Calculated properties

DFT (PBEsol) run on Hg2Zn3Se3Te2 (Cm) finished: volume = 27 Å3/atom
SOGGA run on PbZnS2 (P4/mmm) finished: electronic density of states near the Fermi level (within about 0.2 eV) = 0.194 states/eV per atom, average v_F = 7.779 10⁵ m/s, G_Hill = 32.43 GPa, VRH-averaged elastic modulus E = 84.45 GPa, single-crystal elastic constant C11 = 111.5 GPa, single-crystal elastic constant C12 = 66.53 GPa
r²SCAN+D3(BJ) run on CH3Cl3Sn (Pnma), under 2 GPa finished: electron effective mass m* = 0.70 m₀
DFT (r2SCAN) run on LaAuCuGa2 (P4/nmm) finished: E_f = -0.6 eV/atom
PET-OMat-S (machine-learned potential) run on Tl2HfCl4Br2 (C2/m) finished: volume = 33 Å3/atom
DFT (r2SCAN) run on monoclinic Cu2GeS3 (Cc) finished: volume = 18 Å3/atom
AM05 run on BaMg2AsBi (Cm), Cm ordering, 61% unlike pairs (remark: doubtful: it includes the strain energy of another functional's geometry) finished: E_f = -0.7 eV/atom
DFT (r2SCAN) run on ZnNi5 (P-62m) finished: electronic density of states near the Fermi level (within about 0.2 eV) = 1.282 states/eV per atom, spin polarization near the Fermi level = -71.00 %, largest on-site spin moment = 0.621 μ_B, energy relative to the Cmmm phase = 35.19 meV per atom
DFT (PBEsol) run on Zr2VCr2N5 (R3m), at the lattice parameters of Ti2VCr2N5 finished: electronic density of states near the Fermi level (within about 0.2 eV) = 0.440 states/eV per atom, spin polarization near the Fermi level = 1.39 %, largest on-site spin moment = 1.948 μ_B
N12 run on Hg2Cd2S2TeSe (Cm), Cm order (remark: doubtful: it includes the strain energy of another functional's geometry) finished: energy per atom referenced to the R3m atomic arrangement = -11.45 meV per atom
WC run on Ag2CrSe2F (Pmmn), treated as non-magnetic (remark: doubtful: it includes the strain energy of another functional's geometry) finished: energy difference ΔE relative to the ferromagnetically initialised solution = 1228 meV per Cr atom
rev-vdW-DF2 run on Ge2Cu3ZnO6 (P4mm), at the lattice parameters of Ge2Sn3ZnO6 (remark: doubtful) finished: largest on-site spin moment = 0.150 μ_B
HSEsol run on Ta3Co7MoAl (P3m1) finished: magnetic moment per atom = 1.2 μB per atom
hybrid DFT (HSE06) run on BeCd4S5 (I-4), (001) biaxial strain, ε = +2.25% finished: volume = 23 Å3/atom
MACE-MPA-0 (machine-learned potential) run on CaF2-type iron disilicide, (111) biaxial strain, ε = +1% finished: strain energy per atom = 1.676 meV per atom, half-trace of the in-plane stress tensor (compression negative) = 2.070 GPa
DFT (r2SCAN) run on Cu2HgGeSe3Te (Cm) finished: electronic density of states near the Fermi level (within about 0.2 eV) = 0.041 states/eV per atom
DFT (r2SCAN) run on orthorhombic plumbous chloride, sheared by +2.25% between the [010] and [100] axes finished: calculated energy gap = 4.3 eV [experimental value: unstrained PbCl2 (orthorhombic, Pnma): band gap = 4.86 eV (5 K, from n=1 and n=2 excitons, assumed hydrogenic, exciton series)]
PET-OMat-S (machine-learned potential) run on Pd4InGa5 (Cm), sheared by +6.75% between the [010] and [100] axes finished: strain energy per atom = 7.290 meV per atom, τ = 2.008 GPa
hybrid DFT (HSE06) run on Cu3Au-type ZrPt3 finished: electronic density of states near the Fermi level (within about 0.2 eV) = 0.097 states/eV per atom
SCAN+rVV10 run on PdSe2Br6 (P-1) finished: E_f = -0.4 eV/atom
r²SCAN+rVV10 run on C12H24N2S2 (P-1), under 1.5 GPa finished: calculated energy gap = 2.1 eV
hybrid DFT (HSE06) run on Ge2H7NS (Cc) finished: electron effective mass m* = 0.59 m₀
Stillinger-Weber (force field) run on Hg4Zn2Se5Te (P3m1) finished: volume = 27 Å3/atom
hybrid DFT (HSE06) run on SnCl2F (I4/mmm), under 6 GPa finished: volume = 26 Å3/atom